DFT results

When an O atom (bonded to 2 In, 1 Ga and 1 Zn; 2.93 Å from the defect) at an O vacancy holding one H (charge -1; as H on metal; the missing O was bonded to 2 In and 1 Ga; nearest metals Ga at 1.7 Å, In at 1.8 Å, In at 2.2 Å, Ga at 3.3 Å and Zn at 3.5 Å) in amorphous InGaZnO4 generated with a cooling rate of 3 K/ps is calculated with LAK on r²SCAN geometries (remark: such values missed their lab check; a learned potential made the glass; it may ionize in a larger cell; metals trap two of the electrons, and in HSE06 such forms are almost never as stable as charge +1), the C_Q(¹⁷O) is -2.24 MHz.